When a germanium-on-nitrogen substitution (Ge_N) in tetragonal Ca2 Li1 N1 Se1 [P4/mmm] (1/8 substitution) is calculated with r²SCAN, the net spin moment of the cell is 1 μB and the largest spin moment on one atom is 0.251 μB.
We ran HSE06 on a neutral vacancy on the rhodium sublattice (V_Rh) in monoclinic Li2CuRhO4 (lithium copper rhodium oxide) [P2/m] (32-atom host supercell) (remark: doubtful) and found that its net spin moment of the cell is 5 μB and its largest spin moment on one atom is 1.026 μB.
We ran PBE0 on Te substituting for Sb in CsSnSb [P3m1] (1 in 9) (remark: doubtful) and found that its net spin moment of the cell is 1 μB.
When a neutral Mg vacancy (site 2 of 3) in Mg3CdZn2Se6 [Cm] (36-atom cell) is calculated with PBEsol (remark: doubtful: the moment doesn't fit the electron count, so bands are partly filled on this k-mesh), the net spin moment of the cell is 1.251 μB and the largest spin moment on one atom is 0.211 μB.
We ran r²SCAN+rVV10 on a neutral vacancy on the aluminum sublattice (V_Al) (next to 4 P) in tetragonal Al3 As2 In1 P2 [P-4m2] (32-atom host supercell) (remark: doubtful) and found that its net spin moment of the cell is 0.185 μB and its largest spin moment on one atom is 0.034 μB.
When a nickel-on-indium substitution (Ni_In) (4-fold site) in cubic In3S4 (indium sulfide) [Fd-3m] (dopant: Ni, 16.7%) is calculated with HSE06, the net spin moment of the cell is 1.072 μB and the largest spin moment on one atom is 0.968 μB.
When a neutral sulfur-on-phosphorus antisite defect (S_P) in orthorhombic cobalt phosphosulphide [Pmn21] (24-atom host supercell) is calculated with r²SCAN, the net spin moment of the cell is 0.952 μB and the largest spin moment on one atom is 0.435 μB.
When V substituting for Si in orthorhombic BeSiN2 [Pna21] (1 in 8) is calculated with r²SCAN+rVV10, the net spin moment of the cell is 1 μB and the largest spin moment on one atom is 0.798 μB.